{"compound": "Ga2O3 in the amorphous state", "system": "Ga atom (bonded to 5 O at 1.89 to 2.02 Å), defect-free, quenched sample 6", "method": "r2SCAN meta-GGA", "remark": "such values missed their lab check; a learned potential made the glass", "⁷¹Ga quadrupole coupling constant (C_Q) [MHz]": -17.2, "quadrupole asymmetry parameter η": 0.58}
{"compound": "monoclinic HfO2", "space_group": "P2_1/c", "system": "Tc at the Hf position, charge 0, spin 3/2, about C1 symmetry, nucleus: O with 1 Tc at 1.93 Å and 2 Hf at 2.06 to 2.16 Å, 1.93 Å from the atom with the most spin", "method": "r²SCAN on HSE06 geometries", "nuclear quadrupole coupling constant of ¹⁷O [MHz]": -3.17, "N↑ − N↓ in the atom's Voronoi cell [electrons]": 0.124}
{"compound": "Hf2Si2O5N2 in the amorphous state", "system": "reaction Si-O + HCl → Si-Cl + H-O of one molecule with one Si-O bond, at one 1.6 Å bond picked for a low transition state and for a low product, with the attacked Si bonded to 3 O and 1 N, and the leaving O to 1 Si and 1 Hf at an angle of 137° to the bond, at the transition state", "method": "r²SCAN+rVV10", "remark": "a learned potential made the glass; the attacked bond doesn't fully break; a higher saddle may lie on the way", "imaginary frequency ν‡ with the rest of the glass network frozen [cm^-1]": 41, "Si–O distance (attacked atom to leaving atom) [Å]": 1.65, "distance between the attacked Si and the Cl of the molecule [Å]": 3.14, "distance between the Cl of the molecule and the transferred H [Å]": 1.57, "distance between the leaving O and the transferred H [Å]": 1.19}
{"compound": "reactant complex of the gas-phase oxidative addition Ru(cod)(CO)2 + CH3OH → RuH(CH3O)(cod)(CO)2", "system": "singlet; cod: 1,5-cyclooctadiene", "method": "ωB97M-V//ωB97X-D3(BJ)", "remark": "not checked against measurements", "relative enthalpy ΔH at 298 K (isolated reactants taken as zero) [kJ mol⁻¹]": -43.8}
{"compound": "rhombohedral LaAlO3", "space_group": "R-3c", "system": "interstitial W atom", "method": "G₀W₀@r²SCAN + r²SCAN relaxation energies", "remark": "a lower state may be missing; spin-orbit coupling matters here, and is left out; less sure for a partly filled d or f shell; r2SCAN misplaces the host's 4f levels; an unsure finite-size correction; the host's gap may be too narrow; the guest may have taken a host atom's site; not converged with the cell's size; not checked against measurements", "(5+/6+) level relative to the valence band maximum [eV]": 2.25}
{"compound": "GaN", "space_group": "P63mc", "system": "recoiling N atom, wurtzite structure, bonded to 4 Ga, 192-atom cell at 0 K, kicked along [-0.37 1 -0.63 0.32], 20° from pointing at a bonded neighbour, on a line that passes 0.7 Å from the Ga atom 1.8 Å ahead, one trajectory after a recoil of 29.7 eV", "method": "r²SCAN molecular dynamics", "PKA displacement magnitude Δr(t = 26.46 fs) [Å]": 2.70, "PKA displacement magnitude Δr(t = 38.42 fs) [Å]": 3.16, "PKA displacement magnitude Δr(t = 58.59 fs) [Å]": 2.94, "PKA displacement magnitude Δr(t = 88.31 fs) [Å]": 2.47, "PKA displacement magnitude Δr(t = 132.05 fs) [Å]": 3.28, "PKA displacement magnitude Δr(t = 195.97 fs) [Å]": 3.37}
{"compound": "Ge(110):H (1 H per top Ge)", "system": "etch step (*Ge)(*GeH)2Ge• + CCl4(g) → (*Ge)(*GeH)2GeCl + CCl3(g) (the dangling bond taking Cl from CCl4), 1.36 nm² cell", "method": "transition-state theory on RPBE//r²SCAN+rVV10", "remark": "r2SCAN+rVV10 missed its lab check on barriers; semilocal DFT tends to lower or remove radicals' barriers", "log10 reaction rate (s⁻¹ per free site, from gas, 1 Torr, 25 °C)": -3.0, "log10 reaction rate (s⁻¹ per free site, from gas, 1 Torr, 250 °C)": -0.9, "log10 reaction rate (s⁻¹ per free site, from gas, 1 Torr, 600 °C)": 0.5}
{"compound": "Si–O bond cleavage in SiF3-OSiF3 (a cluster model of SiO2) by H3PO4 in aqueous solution", "system": "3 further explicit waters, etchant at 1 mol/L, an alternative to the lowest path found, associative path", "method": "LC-ωPBE-D3(BJ)/SMD//B3LYP-D4", "remark": "this method missed its lab check", "maximum Gibbs energy rise from the reactants or any minimum to a later transition state at 25 °C [kJ mol⁻¹]": 55.5}
{"compound": "gas-phase protolysis Pt(MeCp)(CH3)2F + HF → Pt(MeCp)(CH3)F2 + CH4", "method": "r²SCAN-D4//ωB97X-D3(BJ)", "remark": "the same calculation in ωB97M-V missed its lab check on activation energies; part of the path wasn't followed, so the barrier may be higher", "ΔH‡ (298 K, singlet path, vs. separated reactants) [kJ mol⁻¹]": 120.2}
{"compound": "acid attack by aqueous H3O⁺ on the silicon nitride model cluster Si(NH2)3-NH2 with hydrolysis of its Si–N bond", "system": "no further explicit waters, etchant at 1 mol/L, an alternative to the lowest path found, associative path", "method": "LC-ωPBE-D3(BJ)/SMD//B3LYP-D4", "remark": "this method missed its lab check; with so few waters the barrier may be far off; ωB97M-V's Si-N barriers are far below those from measured etch rates", "maximum Gibbs energy rise from the reactants or any minimum to a later transition state at 25 °C [kJ mol⁻¹]": 60.3}
{"compound": "gas-phase dissociative electron attachment e⁻ + V(NHMe)4 → V(NHMe)3⁻ + NHMe", "method": "ωB97M-V//ωB97X-D3(BJ)", "remark": "not checked against measurements", "thermodynamic energy threshold E_thr at 0 K [eV]": 2.57}
{"compound": "FeF3(s)", "space_group": "R-3c", "system": "etch reaction FeF3(s) + CH4(g) → FeF2(CH3)(g) + HF(g)", "method": "r²SCAN+rVV10", "ΔE_rxn per atom removed (overall reaction) [eV]": 4.07}